Simulation summary

Within DFT (PBE), MnFeB2 in Pmc21 is found to have a crystal density of 6.74 g/cm3, a formation energy with respect to competing phases of -7 meV per atom, a cohesive energy (E_coh) of 5.77 eV atom⁻¹ and a density of states at the Fermi level of 0.49 per eV per atom.

MoIrAl in No. 216 was studied in r²SCAN+D4, where its crystal density equals 10.26 g/cm3, its formation energy with respect to competing phases equals 275 meV per atom and its density of states at the Fermi level equals 0.12 per eV per atom.

Within DFT (r2SCAN), spinel CuRh2Se4 is found to have a heat of formation of -0.48 eV atom⁻¹.

CaMnAs2 in No. 44 was studied in DFT (r2SCAN), where its heat of formation equals -0.90 eV atom⁻¹.